Crystal  System  Functional  Remark  Result
Ruddlesden-Popper Sr4Sn3O10  stress-free, space group P21/c  r2SCAN+rVV10  not checked against measurements; the Ruddlesden-Popper cell can't hold tilts that may lower it  mean bond length of Sr 2.653 Å; shortest bond of Sr 2.421 Å; effective coordination number of Sr 7.7; largest displacement of Sr from its ideal site 0.15 Å; mean bond length of Sn 2.054 Å; shortest bond of Sn 2.043 Å
perovskite SrZrO3 with 1 W for Zr and 1 Sr vacancy in 8 formula units  lowest arrangement found, stress-free, space group P1  r2SCAN+rVV10  not checked against measurements  mean bond length of Sr 2.689 Å; shortest bond of Sr 2.464 Å; effective coordination number of Sr 8.5; largest displacement of Sr from its ideal site 0.21 Å; mean bond length of Zr 2.088 Å; shortest bond of Zr 2.041 Å